Simulation summary

DFT (LDA) gives TiTaW2(010) surface (Cmm2) (film 6.8 angstroms in thickness) an avg. NN distance r_NN of 2.682 Å, a vertical distance between the film's topmost and bottommost nuclei of 4.580 Å and a shortest interatomic distance d_min of 2.667 Å.

PW91 predicts that ordered AlP0.5As0.25Sb0.25 (Pmm2) has an effective mass of electrons of 0.28 m₀.

HSE06@PBE predicts that HfO2 (P-3m1) has a computed E_gap of 6.30 eV. As measured, HfO2 (phase not stated) has a band gap of 6.0 eV (gate oxide).

DFT (PBE) gives YSc2Al2N5(100) surface (C2/m) (film 9.2 angstroms in thickness) an electron affinity of 4.79 eV.

LDA+U predicts that Cs2NaFeF6(110) surface (Fm-3m) (film 12.3 angstroms in thickness) has a highest spin magnetic moment among all atomic sites of 4.246 Bohr magnetons.

DFT (PBE) gives L12 Ni3Fe(111) surface (Pm-3m) (film 8.2 angstroms in thickness) (remark: doubtful) a spin polarization ratio near the Fermi energy of -64.98 %.

DFT (PBE) gives C_{N} in Ga2NAs (P3m1) (25% C-doped) a mean density of states in a window of roughly ±0.4 eV centred on E_F of 0.130 states/eV per atom.

DFT (PBEsol) gives orthorhombic PtSi(001) surface (Pnma) (film 14.8 angstroms in thickness) a mean density of states in a window of roughly ±0.2 eV centred on E_F of 0.349 states/eV per atom.